Simulation summary

We ran r2SCAN meta-GGA on PbPt(PO4)2 [C2/m] and found that its nearest neighbours (P–O) is 1.51 Å, its nearest neighbours (Pt–O) is 1.98 Å and its nearest neighbours (Pb–O) is 2.61 Å.

When K4AuBi [C2/c] is calculated with r2SCAN meta-GGA, the nearest neighbours (Au–Au) is 3.27 Å, the nearest neighbours (K–Au) is 3.35 Å and the nearest neighbours (K–Bi) is 3.57 Å.

When La6Cu2Au [Immm] is calculated with r2SCAN meta-GGA, the nearest neighbours (Cu–Cu) is 2.49 Å, the nearest neighbours (La–Cu) is 2.91 Å and the nearest neighbours (La–Au) is 3.20 Å.

We ran r²SCAN+U on SrHfVO5 [C2/c] and found that its nearest neighbours (V–O) is 1.79 Å, its nearest neighbours (Hf–O) is 2.01 Å and its nearest neighbours (Sr–O) is 2.41 Å.

When ordered Ta0.5Nb0.5Sb2 [Cm] is calculated with r2SCAN meta-GGA, the nearest neighbours (Sb–Sb) is 2.80 Å, the nearest neighbours (Ta–Sb) is 2.85 Å and the nearest neighbours (Nb–Sb) is 2.86 Å.

When Cr4RuPt [F-43m] is calculated with r2SCAN meta-GGA, the nearest neighbours (Cr–Cr) is 2.33 Å, the nearest neighbours (Cr–Pt) is 2.76 Å and the nearest neighbours (Cr–Ru) is 2.76 Å.

We ran r2SCAN meta-GGA on CaAu5Si2 [Immm] and found that its nearest neighbours (Au–Si) is 2.38 Å and its nearest neighbours (Ca–Si) is 3.32 Å.

When Tl3Bi(AsO4)2 [P-3m1] is calculated with r2SCAN meta-GGA, the nearest neighbours (As–O) is 1.66 Å, the nearest neighbours (Bi–O) is 2.34 Å and the nearest neighbours (Tl–O) is 2.45 Å.

We ran r²SCAN+rVV10 on RbScGeSe3 [P21/m] and found that its nearest neighbours (Ge–Se) is 2.44 Å, its nearest neighbours (Sc–Se) is 2.66 Å and its nearest neighbours (Rb–Se) is 3.40 Å.

We ran r2SCAN meta-GGA on Ba2CaAlSi2 [Ibam] and found that its nearest neighbours (Al–Si) is 2.63 Å, its nearest neighbours (Ca–Si) is 2.97 Å and its nearest neighbours (Ba–Si) is 3.29 Å.

When PbZnSiO4 [Pna21] is calculated with r2SCAN meta-GGA, the nearest neighbours (Si–O) is 1.61 Å, the nearest neighbours (Zn–O) is 1.89 Å and the nearest neighbours (Pb–O) is 2.27 Å.

We ran r2SCAN meta-GGA on Ta6Ru5Pt [Immm] and found that its nearest neighbours (Ta–Ru) is 2.69 Å and its nearest neighbours (Ta–Pt) is 2.80 Å.

We ran r²SCAN+U on MnTi(PO4)2 [P21/m] and found that its nearest neighbours (P–O) is 1.49 Å, its nearest neighbours (Ti–O) is 1.90 Å and its nearest neighbours (Mn–O) is 2.04 Å.

When C6H8Cl2N4S2 [P21/c] is calculated with r²SCAN+rVV10, the nearest neighbours (H–N) is 1.02 Å, the nearest neighbours (C–H) is 1.08 Å, the nearest neighbours (C–N) is 1.31 Å, the nearest neighbours (C–C) is 1.36 Å, the nearest neighbours (C–S) is 1.73 Å and the nearest neighbours (H–Cl) is 2.09 Å.

When VFe4Sn [F-43m] is calculated with r2SCAN meta-GGA, the nearest neighbours (Fe–Fe) is 2.45 Å, the nearest neighbours (Fe–Sn) is 2.88 Å and the nearest neighbours (V–Fe) is 2.88 Å.

When Cs3HgBr5 [Pnma] is calculated with r²SCAN+rVV10, the nearest neighbours (Hg–Br) is 2.60 Å and the nearest neighbours (Cs–Br) is 3.47 Å.